Calculations on CuNiRu2 (110) [P4/mmm] (film thickness 5.4 Å) with r²SCAN yield a work function of 4.83 eV.

With HSE06, we obtain for ZnPd2Fe (110) [P4/mmm] (film thickness 3.9 Å) a work function of 4.37 eV.

Calculations on Y3Sb2S (10-10) [P-3m1] (film thickness 14.4 Å) with HSE03 yield a work function of 3.39 eV.

Calculations on Cu2Ni7La3 (100) [C2/m] (film thickness 4.1 Å) with PBEsol yield a work function of 3.51 eV.

Calculations on a two-dimensional structure of TiHfTe4 [P2/m] (3-layer-thick film) with optB86b-vdW yield a work function of 5.05 eV.

Calculations on the (100) surface of BaNi2Ga2 [I4/mmm] (8.3 Å film) with r²SCAN yield a work function of 3.24 eV.

With HSE06, we obtain for the (100) surface of Sr2TaO4 [I4/mmm] (10.0 Å film) a work function of 2.69 eV.

Calculations on Ag3Sc2 (110) [I4/mmm] (film thickness 9.8 Å) with HSE06 yield a work function of 3.96 eV.

Calculations on Al3IrLa (100) [I4mm] (film thickness 4.3 Å) with HSE06 yield a work function of 3.02 eV.

With PBEsol, we obtain for GaSc5Te4 (100) [I4/m] (film thickness 9.1 Å) a work function of 3.41 eV.

With LDA, we obtain for the (11-20) surface of CaZnPb [P63mc] (11.8 Å film) a work function of 3.88 eV.

With optPBE-vdW, we obtain for InCuAgAu2 (11-20) [R3m] (film thickness 8.9 Å) a work function of 4.52 eV.

Calculations on the (10-10) surface of Mn3Fe [P63/mmc] (12.7 Å film) with PBEsol (remark: doubtful) yield a work function of 4.74 eV.

Calculations on Ir4RuW5 (101) [P4/mmm] (film thickness 10.9 Å) with optB88-vdW yield a work function of 4.79 eV.

Calculations on Co2PdGe2 (100) [P4/mbm] (film thickness 6.8 Å) with LDA yield a work function of 4.90 eV.

With r²SCAN, we obtain for the (0001) surface of Mg3Ni2In2 [R-3m] (13.9 Å film) a work function of 2.70 eV.

Calculations on In4AuPdSr2 (010) [Amm2] (film thickness 9.1 Å) with r²SCAN yield a work function of 3.53 eV.

With LDA, we obtain for PdMoTi2 (110) [Fm-3m] (film thickness 11.0 Å) a work function of 4.68 eV.

Calculations on a (10-11) film of Ta7Cr6 (about 8 Å thick) with vdW-DF-cx yield a work function of 4.28 eV.

Calculations on the (11-20) surface of LaRuSbO6 [P312] (7.9 Å film) with PBEsol yield a work function of 5.20 eV.

Calculations on AlPtTa (110) [F-43m] (film thickness 19.1 Å) with r²SCAN yield a work function of 4.32 eV.

With r²SCAN, we obtain for Al5Cu (110) [Pmmm] (film thickness 11.2 Å) a work function of 4.20 eV.

With r²SCAN, we obtain for Ag2SrSbAs (100) [P4/nmm] (film thickness 6.9 Å) a work function of 4.29 eV.

Calculations on the (11-20) surface of BaCaF2 [R-3m] (10.9 Å film) with PBEsol (remark: doubtful) yield a work function of 2.13 eV.